First-principles data

monoclinic HfO2, point defect Rh_Hf, charge -2, spin 1/2, about C1 symmetry, nucleus: O with 2 Hf at 1.99 to 2.09 Å and 1 Rh at 2.02 Å, 2.02 Å from the atom with the most spin by PBEsol on HSE06 geometries → isotropic ¹⁷O hyperfine coupling a -3.32 MHz, axial ¹⁷O hyperfine coupling b (A∥ = a + 2b) -0.78 MHz, quadrupole coupling eQVzz/h of ¹⁷O -3.56 MHz, net spin on the atom (in its Voronoi cell) 0.001 electrons